We ran vdW-DF2 on Hf2MoRu (P4/mmm) and found that its density of states within about 0.2 eV of the Fermi level is 1.155 states/eV per atom and its mean Fermi velocity is 3.983 10⁵ m/s.

We ran r2SCAN+D3(BJ) on Ag2Ga2SSe3 (R3m) (on the lattice of In2Ga2SSe3) and found that its density of states within about 0.2 eV of the Fermi level is 0.712 states/eV per atom.